Computed values

ordered Ba0.5Sr0.5SO3 [C2/c] by DFT-r2SCAN → B/G 2.15, longitudinal sound velocity v_L 4.39 km s⁻¹, shear-wave speed c_s 2.35 km s⁻¹, average sound velocity 2.63 km s⁻¹, Debye characteristic temperature 311 K, minimum phonon thermal conductivity 0.80 W/(m K)
Ba5S6Y [C2/m] by r2SCAN+rVV10 (remark: metallic, and in good metals electrons carry most of the heat) → B/G 1.74, longitudinal sound velocity v_L 4.57 km s⁻¹, shear-wave speed c_s 2.61 km s⁻¹, average sound velocity 2.90 km s⁻¹, Debye characteristic temperature 278 K, minimum phonon thermal conductivity 0.56 W/(m K)
O4VZr [C2/m] by r2SCAN+U → B/G 2.96, longitudinal sound velocity v_L 6.94 km s⁻¹, shear-wave speed c_s 3.35 km s⁻¹, average sound velocity 3.76 km s⁻¹, Debye characteristic temperature 475 K, minimum phonon thermal conductivity 1.4 W/(m K)
SeSiTa [P4/nmm] by r2SCAN+rVV10 (remark: metallic, and in good metals electrons carry most of the heat) → B/G 1.66, longitudinal sound velocity v_L 3.76 km s⁻¹, shear-wave speed c_s 2.18 km s⁻¹, average sound velocity 2.42 km s⁻¹, Debye characteristic temperature 272 K, minimum phonon thermal conductivity 0.65 W/(m K)
HgRb6S4 [P6_3mc] by r2SCAN+rVV10 → B/G 2.33, longitudinal sound velocity v_L 3.07 km s⁻¹, shear-wave speed c_s 1.60 km s⁻¹, average sound velocity 1.79 km s⁻¹, Debye characteristic temperature 166 K, minimum phonon thermal conductivity 0.34 W/(m K)
Al2AuBaSi [I4mm] by DFT-r2SCAN (remark: metallic, and in good metals electrons carry most of the heat) → B/G 1.65, longitudinal sound velocity v_L 4.52 km s⁻¹, shear-wave speed c_s 2.62 km s⁻¹, average sound velocity 2.91 km s⁻¹, Debye characteristic temperature 310 K, minimum phonon thermal conductivity 0.70 W/(m K)
Sb2SiZn [I-42d] by r2SCAN+rVV10 → B/G 1.70, longitudinal sound velocity v_L 4.54 km s⁻¹, shear-wave speed c_s 2.61 km s⁻¹, average sound velocity 2.90 km s⁻¹, Debye characteristic temperature 287 K, minimum phonon thermal conductivity 0.60 W/(m K)
Ti3ZnAl [Cmcm] by DFT-r2SCAN (remark: metallic, and in good metals electrons carry most of the heat) → B/G 1.86, longitudinal sound velocity v_L 6.30 km s⁻¹, shear-wave speed c_s 3.52 km s⁻¹, average sound velocity 3.92 km s⁻¹, Debye characteristic temperature 462 K, minimum phonon thermal conductivity 1.2 W/(m K)
C11H15Cl2NO2 [P21] by r2SCAN+rVV10 → B/G 2.55, longitudinal sound velocity v_L 3.53 km s⁻¹, shear-wave speed c_s 1.79 km s⁻¹, average sound velocity 2.01 km s⁻¹, Debye characteristic temperature 280 K, minimum phonon thermal conductivity 0.87 W/(m K)
TaNi9As2 [P4/mmm] by DFT-r2SCAN (remark: metallic, and in good metals electrons carry most of the heat) → B/G 2.61, longitudinal sound velocity v_L 5.49 km s⁻¹, shear-wave speed c_s 2.76 km s⁻¹, average sound velocity 3.10 km s⁻¹, Debye characteristic temperature 408 K, minimum phonon thermal conductivity 1.2 W/(m K)
CsVO(SO4)2 [P21/c] by DFT-r2SCAN → B/G 1.81, longitudinal sound velocity v_L 3.66 km s⁻¹, shear-wave speed c_s 2.06 km s⁻¹, average sound velocity 2.30 km s⁻¹, Debye characteristic temperature 273 K, minimum phonon thermal conductivity 0.69 W/(m K)
Ba2Ti13O22 [P21] by r2SCAN+U → B/G 1.90, longitudinal sound velocity v_L 7.37 km s⁻¹, shear-wave speed c_s 4.10 km s⁻¹, average sound velocity 4.57 km s⁻¹, Debye characteristic temperature 601 K, minimum phonon thermal conductivity 1.7 W/(m K)